DFT results

crystal & system & method & remark & lattice constant along the metal-oxygen chain axis [angstrom] & lattice vector length along the halogen-bridged axis [angstrom] & dimerization, long minus short halogen-bridged metal–metal distance [angstrom] \\
\hline
an NbOI2-type monolayer of HfOI2 & relaxed from a polar start & r2SCAN+rVV10 & it has no polar well & 3.957 & 8.160 & 0.001 \\